Simulation summary

WC gives NaAgFeBr4 in P2/m, #10 (remark: doubtful: it includes the strain energy of another functional's geometry) an enthalpy of mixing ΔH_mix from the Cmmm end members Ag2FeBr4 and Na2FeBr4 of 9.649 meV atom⁻¹.